{"formula": "MgN2Zr", "sg": "Pnma", "case": "(001)-oriented surface, 11.1 Å film", "xc": "LDA", "electron affinity [eV]": 2.31}
{"formula": "O4Sr2Zr", "sg": "Pbam", "case": "(010)-oriented surface, 15.3 Å film", "xc": "r2SCAN+rVV10", "electron affinity [eV]": 1.10}
{"formula": "BrLaO", "sg": "P4/nmm", "case": "(101)-oriented surface, 14.3 Å film", "xc": "MS-PBEl", "electron affinity [eV]": 0.84}
{"formula": "I2PdSe6", "sg": "P-1", "case": "freestanding sheet, 2 layers", "xc": "EV93", "electron affinity [eV]": 4.13}
{"formula": "Hf2S4Se2Zr", "case": "substitutional niobium impurity at the zirconium site (Nb(Zr)) in a sheet, 1 in 4", "xc": "r2SCAN+rVV10", "electron affinity [eV]": 5.36}
{"formula": "ordered HfS1.5Te0.5", "sg": "C2/m", "case": "freestanding sheet, 1 layer", "xc": "HISS+SOC", "remark": "doubtful: this k-mesh is coarse for a metal", "electron affinity [eV]": 4.84}
{"formula": "Al2SrTe4", "sg": "I422", "case": "(100)-oriented surface, 4.1 Å film", "xc": "PBEsol", "electron affinity [eV]": 3.26}
{"formula": "ordered Sn0.5Ge0.5Te", "sg": "R3m", "case": "freestanding sheet, 1 layer", "xc": "rev-vdW-DF2", "remark": "doubtful", "electron affinity [eV]": 4.59}